First-principles data

crystal, symmetry, functional, directionally averaged hole effective mass (harmonic mean) [m_e]
K3PS4, I-43m, TASK, 1.620